DFT results

Q: What does PBE+D3(BJ) give for monoclinic SO6I2 (space group C2/c, No. 15)?
A: The atomic volume is 16.6 Å^3/atom.

Task: estimate the PBEsol result for rhombohedral ordered Ge0.5Si5.5C (space group R3m, No. 160) ((0001) plane strained biaxially by -2.4%).
Answer: calculated band gap 0.00 eV